bare TiN(100), reaction LaCp3 → La(C5H5)2* + C5H5* (LaCp3 = tris(cyclopentadienyl)lanthanum), 1.16 nm² cell / rev-vdW-DF2//r2SCAN+rVV10 (remark: not checked against measurements; the path was followed in a higher electronic state) / reaction energy (from the separated reactants to the adsorbed products) -0.72 eV
(110) face of tungsten with a half monolayer of atomic oxygen adsorbed in threefold hollow positions (2×1 periodicity), reaction [C6H6N]* + Ru(EtCp)2 → EtCp* + [C6H6N]Ru(EtCp) (Ru(EtCp)2 = bis(ethylcyclopentadienyl)ruthenium) at a full inhibitor layer of aniline (bound by aniline → C6H6N* + ½ H2; 3.5 per nm²), less one molecule per cell,, 1.70 nm² surface unit cell, gas-phase pressure of 10 Pa / transition-state theory on optB88-vdW//r2SCAN+rVV10 (remark: not checked against measurements; a lower path may exist; an inhibitor lifts off the surface, over an unknown barrier; from a constrained structure, not a true saddle; with estimated vibrations) / log10 of the rate constant of the reaction from the adsorbed state in s⁻¹ (250 °C) -20.5
amorphous SiO2 surface with 4.1 F atoms per nm², reaction Mo(PhEt)2 → Mo(PhEt)* + PhEt (Mo(PhEt)2 = bis(ethylbenzene)molybdenum), surface cell area 1.45 nm² / optB88-vdW//r2SCAN+rVV10 (remark: not checked against measurements; a structure isn't fully relaxed; one patch of a glass that a learned potential made; the slab has a lower form) / reaction energy (from the separated reactants to the separated products) 2.84 eV / reaction energy (from the separated reactants to the separated products, with the surface annealed) 2.27 eV
(110) face of silicon in which every outermost atom carries one hydrogen atom, reaction Mo(CO)6 → Mo(CO)5* + CO, 1.25 nm² surface unit cell, gas-phase pressure of 10 Pa / transition-state theory on rev-vdW-DF2//r2SCAN+rVV10 (remark: this method missed its lab check on sticking probabilities) / log10 of the net rate per site in s⁻¹, ignoring competing reactions (150 °C) -14.5 / log10 of the net rate per site in s⁻¹, ignoring competing reactions (250 °C) -11.6 / log10 of the net rate per site in s⁻¹, ignoring competing reactions (350 °C) -9.6 / log10 of the net rate per site in s⁻¹, ignoring competing reactions (450 °C) -8.2